Computed values

## Al2CuPd2Y3Mg (space group Amm2), (110) slab, 7.5 Å film
PET-MAD-S 1.6 (machine-learned potential) results
surface energy: 1.5 J/m2

## Ga4YMg2 (space group C2/c), (100) slab, 8.1 Å film
LDA results
remark: doubtful: it includes the strain energy of another functional's geometry
surface energy: 1.1 J/m2

## Zr3Hf2N4 (space group P-3m1), (10-10) slab, 5.6 Å film
HSE06 results
remark: doubtful: it includes the strain energy of another functional's geometry
surface energy: 2.6 J/m2

## NiScSi3 (space group Cmmm), (100) slab, 3.8 Å film
r2SCAN+rVV10 results
surface energy: 1.8 J/m2

## IrSr2 (space group Fm-3m), (110) slab, 10.1 Å film
r2SCAN+D3(BJ)-ATM results
surface energy: 0.8 J/m2

## ordered Hf0.8Ti0.2N (space group I4/m), (001) slab, 8.9 Å film
r2SCAN results
surface energy: 1.6 J/m2

## Al4Cu (space group I4/mmm), (110) slab, 4.0 Å film
LDA results
surface energy: 1.3 J/m2

## ZrHf2Sc3N6 (space group C2/m), (010) slab, 4.8 Å film
r2SCAN+SOC results
remark: doubtful: it includes the strain energy of another functional's geometry
surface energy: 3.3 J/m2